AsS6Sb3 in Pmc2_1 by diffusion Monte Carlo on cohesion (with LDA's fixed nodes, against r2SCAN+rVV10) -> correction by diffusion Monte Carlo to the cohesive energy -0.33 eV per atom
Y2S3 in R-3c by diffusion Monte Carlo on cohesion (with LDA's fixed nodes, against r2SCAN) -> correction by diffusion Monte Carlo to the cohesive energy 0.09 eV per atom
ordered Ba0.5Sr0.5Al2O4 in Imm2 by diffusion Monte Carlo on cohesion (with LDA's fixed nodes, against r2SCAN) -> correction by diffusion Monte Carlo to the cohesive energy -0.03 eV per atom
YB5O9 in P21/c by diffusion Monte Carlo on cohesion (with LDA's fixed nodes, against r2SCAN) -> correction by diffusion Monte Carlo to the cohesive energy -0.07 eV per atom
beta-Si3N4 in P63/m by diffusion Monte Carlo on cohesion (with LDA's fixed nodes, against r2SCAN) -> correction by diffusion Monte Carlo to the cohesive energy 0.10 eV per atom
PbFCl-type ClFSr by diffusion Monte Carlo on cohesion (with LDA's fixed nodes, against r2SCAN) -> correction by diffusion Monte Carlo to the cohesive energy -0.02 eV per atom
F6SiSr in R-3m by diffusion Monte Carlo on cohesion (with LDA's fixed nodes, against r2SCAN+rVV10) -> correction by diffusion Monte Carlo to the cohesive energy -0.05 eV per atom
B2MgO4 in C2/c by diffusion Monte Carlo on cohesion (with LDA's fixed nodes, against r2SCAN+rVV10) -> correction by diffusion Monte Carlo to the cohesive energy -0.13 eV per atom
Se2Te in C2 by diffusion Monte Carlo on cohesion (with LDA's fixed nodes, against r2SCAN+rVV10) -> correction by diffusion Monte Carlo to the cohesive energy -0.24 eV per atom
forsterite (Mg2O4Si) by diffusion Monte Carlo on cohesion (with LDA's fixed nodes, against r2SCAN) -> correction by diffusion Monte Carlo to the cohesive energy -0.01 eV per atom
K2P2S6 in Immm by diffusion Monte Carlo on cohesion (with LDA's fixed nodes, against r2SCAN+rVV10) -> correction by diffusion Monte Carlo to the cohesive energy -0.16 eV per atom
ordered AlSb0.5P0.5 in I-42d by diffusion Monte Carlo on cohesion (with LDA's fixed nodes, against r2SCAN+rVV10) -> correction by diffusion Monte Carlo to the cohesive energy -0.16 eV per atom
ordered MgTe0.25S0.75 in Pm-3m by diffusion Monte Carlo on cohesion (with LDA's fixed nodes, against r2SCAN) -> correction by diffusion Monte Carlo to the cohesive energy -0.04 eV per atom
Mg3Al2Se6 in R-3m by diffusion Monte Carlo on cohesion (with LDA's fixed nodes, against r2SCAN) -> correction by diffusion Monte Carlo to the cohesive energy 0.01 eV per atom
Ba6S8Zr in Fm-3m by diffusion Monte Carlo on cohesion (with LDA's fixed nodes, against r2SCAN) -> correction by diffusion Monte Carlo to the cohesive energy -0.05 eV per atom
Al2Se4Sr in Cccm by diffusion Monte Carlo on cohesion (with LDA's fixed nodes, against r2SCAN) -> correction by diffusion Monte Carlo to the cohesive energy 0.00 eV per atom